Computed values

## Al on Ir's site in amorphous Ir45Ta55, mean over sites
r²SCAN results
remark: this method missed its lab check; a learned potential made the glass; only 2 sites gave a value; sites were chosen for an easy hop of the host's atom
activation energy of the vacancy hop relative to Ir's own (barrier difference less binding): 0.19 eV

## molybdenum in place of an iridium atom in amorphous Ir45Ta55, avg. over sites
r²SCAN results
remark: this method missed its lab check; a learned potential made the glass; some hops end in hardly any well; only 2 sites gave a value; sites were chosen for an easy hop of the host's atom
activation energy of the vacancy hop relative to Ir's own (barrier difference less binding): -0.19 eV